Computed values

r²SCAN predicts that Ca2PtCu in P21/m has a R at λ = 450 nm of 45 %, a R at λ = 550 nm of 52 %, a R at λ = 633 nm of 51 % and a R at λ = 650 nm of 51 %.